DFT results

formula  space group  functional  result
monoclinic Ni2PdIrSi4  Pm  SevenNet-l3i5 (machine-learned potential)  frequency of the lowest Γ-point optical mode (negative values denote imaginary frequencies) 74.20 cm^-1
tetragonal SnTiSe4  I-4m2  DFT (PBE)  volume 28.8 Å³ per atom